Simulation summary

| Formula | Symmetry | Functional | Median optical transition energy [eV] |
|---|---|---|---|
| Ba3SiS2O3 | R3m | r2SCAN meta-GGA | 7.736 |
| orthorhombic Rb2Cs2Au8As3P | C222, #21 | HSE06 hybrid DFT | 3.027 |
| pyrochlore Sc2Ge2O7 | - | r2SCAN0 | 11.60 |
| ZnHgV2O7 | C2 | HSE06 hybrid DFT | 7.263 |